[DFT (r2SCAN)] Rh (space group Fm-3m), in shear on (111) along [-1-12], other stresses relaxed: lowest phonon frequency on a small supercell's q-grid at shear strain γ = 17.5% (zone-center acoustic modes omitted, negative for an unstable mode) = 0.19 THz
[DFT (r2SCAN)] iridium (Ir) (space group Fm3̄m), [112̄] shear on (111) at fixed hydrostatic p = 4 GPa, other σij relaxed, σ and ε taken with respect to the unsheared state at p: lowest phonon frequency on a small supercell's q-grid at shear strain γ = 7% (zone-center acoustic modes omitted, negative for an unstable mode) = 2.31 THz, lowest phonon frequency on a small supercell's q-grid at shear strain γ = 10.5% (zone-center acoustic modes omitted, negative for an unstable mode) = 0.99 THz
[DFT (r2SCAN)] silica (SiO₂) (space group P3₁21), low-quartz structure, equal triaxial tension, σ1 = σ2 = σ3 (remark: the structure may change to another form before the highest stress): lowest phonon frequency at 18% mean linear strain (small-supercell wavevectors, translational modes excluded, negative if imaginary) = 4.05 THz
[DFT (r2SCAN)] gallium oxide (Ga₂O₃) (space group C2/m), β-Ga2O3 structure, b < c < a, β = 104°, uniaxial strain perpendicular to (001), in-plane lattice parameters fixed (remark: past the first instability in r2SCAN): frequency of the softest non-translational phonon mode in a small supercell under 10.5% tensile strain (negative values denote imaginary modes) = 2.19 THz
[DFT (r2SCAN)] copper (Cu) (space group Fm3̄m), under (001)[100] shear, all other stress components relaxed: lowest phonon frequency on a small supercell's q-grid at shear strain γ = 10.5% (zone-center acoustic modes omitted, negative for an unstable mode) = 1.49 THz
[DFT (r2SCAN)] lithium tantalate (LiTaO₃) (space group R3c), structure type LiNbO₃, shear plane (112̄0), shear direction [11̄00], other σij = 0 (remark: past the first instability in r2SCAN): min. optical phonon freq. (Γ point, 17.5% shear strain, imaginary if < 0) = 2.53 THz
[DFT (r2SCAN)] nickel monoaluminide (NiAl) (space group Pm3̄m), stretched along [100], otherwise unconstrained (remark: past the first instability in r2SCAN): frequency of the softest non-translational phonon mode in a small supercell under 40% tensile strain (negative values denote imaginary modes) = -1.03 THz, frequency of the softest non-translational phonon mode in a small supercell under 42.5% tensile strain (negative values denote imaginary modes) = -2.02 THz, frequency of the softest non-translational phonon mode in a small supercell under 47.5% tensile strain (negative values denote imaginary modes) = -3.19 THz, frequency of the softest non-translational phonon mode in a small supercell under 52.5% tensile strain (negative values denote imaginary modes) = -4.71 THz
[DFT (r2SCAN)] ruthenium (Ru) (space group P6₃/mmc), constant hydrostatic P = −2 GPa, tension ∥ [0001], other σij relaxed, σ and ε referenced to the state under P alone: frequency of the softest non-translational phonon mode in a small supercell under 5% tensile strain (negative values denote imaginary modes) = 2.68 THz